First-principles data

When Ti(HCl)(NH)Cl on the mixed nitrogen/titanium-terminated TiN (100) surface is calculated with rev-vdW-DF2, the Ti-N bond length within the adsorbate is 1.82 Å and the N-H bond length within the adsorbate is 1.02 Å. When a Zn atom (neighbours O at 1.93, 2.05 and 2.08 Å; nearest metal Zn at 2.82 Å; 2.65 Å from the defect) with the most spin in its sphere at an O vacancy holding one H (charge 0; as H on metal; the missing O was bonded to 2 Ga and 1 Zn; nearest metals Ga at 1.8 Å, Ga at 1.9 Å, Zn at 2.6 Å, Ga at 3.5 Å and Zn at 3.6 Å) in a-In–Ga–Zn–O with cation ratio In:Ga:Zn = 1:3:2 is calculated with HSE06 on r2SCAN geometries (remark: a learned potential made the glass; this form is never the stable one in HSE06), the net s spin on the atom (in its PAW sphere) is 0.095 electrons, the net p spin on the atom (in its PAW sphere) is 0.061 electrons and the net d spin on the atom (in its PAW sphere) is -0.002 electrons. When an O atom (bonded to 1 In and 3 Zn; 3.36 Å from the defect) at an O vacancy holding one H (charge -1; as H on metal; the missing O was bonded to 4 Zn; nearest metals Zn at 1.8 Å, Zn at 1.9 Å, Zn at 2.2 Å, Zn at 2.8 Å and Zn at 3.4 Å) in amorphous In-Zn-O with In:Zn = 1:5 is calculated with LAK on r2SCAN geometries (remark: such values missed their lab check; a learned potential made the glass; it may ionize in a larger cell; metals trap two of the electrons, and in HSE06 such forms are almost never as stable as charge +1), the quadrupole coupling C_Q of ¹⁷O is 2.56 MHz. We ran r²SCAN on HfO2 (polar orthorhombic Pca2₁) doped with Er on 6.25% of the cation sublattice and charge-balanced by vacancies on 1.56% of O sites (σ = 0, single SQS configuration, Hf30Er2O63) and found that its mean static permittivity (at fixed strain) is 21.6, its static permittivity along the long axis a (at fixed strain) is 19.1, its static permittivity along b (at fixed strain) is 23.1 and its static permittivity along the polar axis c (at fixed strain) is 22.6.